Simulation summary

Compound; System; Theory; Remark; Result
a-HfO₂ with a surface OH coverage of 6.7 per nm²; "reaction O-H* + HfCp(NMe2)3 → O-Hf(C5H5)(NMe2)2* + HNMe2 (HfCp(NMe2)3 = (cyclopentadienyl)tris(dimethylamido)hafnium) at a full inhibitor layer of 1-octanethiol (bound by OctSH + OH* → C8H17S* + H2O; 4.2 per nm²), less one molecule per cell,, surface cell area 1.19 nm²"; r2SCAN+rVV10; "a surface atom is drawn up, over an unknown barrier; one patch of a glass that a learned potential made"; "reacting H-N distance at the transition state 1.29 angstrom; reacting Hf-O distance at the transition state 3.90 angstrom; reacting O-H distance at the transition state 1.25 angstrom; reacting Hf-N distance at the transition state 2.18 angstrom"
clean TiN(100); "reaction Ru(acac)2(CO)2 → C12H13O6Ru* + H* (by C-H scission, with the H going to the surface's N; Ru(acac)2(CO)2 = bis(acetylacetonato)dicarbonylruthenium) at a full inhibitor layer of bis(dimethylamino)dimethylsilane (bound by SiMe2(NMe2)2 → SiC4H12N* + C2H6N*; 1.1 per nm²), less one molecule per cell,, surface cell area 1.78 nm²"; r2SCAN+rVV10; -; "reacting H-N distance at the transition state 1.26 angstrom; reacting C-H distance at the transition state 1.51 angstrom; reacting C-Ti distance at the transition state 3.82 angstrom"